First-principles data

TiNiSi$_4$ (space group No. 12), neutral interstitial B atom, 36-site supercell, all Δμ = 0 relative to the elemental phases
functional: r²SCAN
formation enthalpy: 0.54 eV

ordered Ba$_{0.5}$Ca$_{0.5}$PtGa (space group No. 164)
functional: SevenNet-l3i5 (machine-learned potential)
bulk modulus K: 57 GPa